Computed values

Q: What does HSE give for a nearest-neighbor Ba_Hf–Ba_Hf pair in monoclinic hafnium(IV) oxide in P21/c, No. 14 (charge -1, spin 1/2, about C1 symmetry, nucleus: Hf with 7 O at 2.07 to 2.32 Å, 3.79 Å from the atom with the most spin) (remark: this charge is never the stable one; the isotropic part lacks core polarization)?
A: The principal ¹⁷⁷Hf hyperfine value (smallest in size) is 7.02 MHz, the principal ¹⁷⁷Hf hyperfine value (middle in size) is 7.72 MHz and the principal ¹⁷⁷Hf hyperfine value (largest in size) is 19.3 MHz.